Calculated properties

* Pa2MoO6 (space group I4/mmm): r²SCAN shifted to the HSE06 gap calculated E_onset − Eg 0.14 eV, photon energy at which the direct absorption coefficient reaches 10 μm⁻¹ 1.03 eV, α_dir(589 nm) 48 per μm, ideal solar cell efficiency for a 0.5 μm thick absorber with direct absorption only 17.6 %
* NaBiTe2 (space group R-3m): r²SCAN+rVV10 shifted to the HSE06 gap calculated E_onset − Eg 0.35 eV, photon energy at which the direct absorption coefficient reaches 10 μm⁻¹ 2.06 eV, α_dir(589 nm) 12 per μm, ideal solar cell efficiency for a 0.5 μm thick absorber with direct absorption only 19.4 %
* K2SrCd2Se4 (space group C2/m): r²SCAN+rVV10 shifted to the HSE06 gap calculated E_onset − Eg 0.23 eV, photon energy at which the direct absorption coefficient reaches 10 μm⁻¹ 3.53 eV, α_dir(589 nm) 0.00 per μm, ideal solar cell efficiency for a 0.5 μm thick absorber with direct absorption only 15.5 %
* Ag2CdO4 (space group I41/a): r²SCAN shifted to the HSE06 gap calculated E_onset − Eg 0.03 eV, photon energy at which the direct absorption coefficient reaches 10 μm⁻¹ 2.98 eV, α_dir(589 nm) 0.00 per μm, ideal solar cell efficiency for a 0.5 μm thick absorber with direct absorption only 18.4 %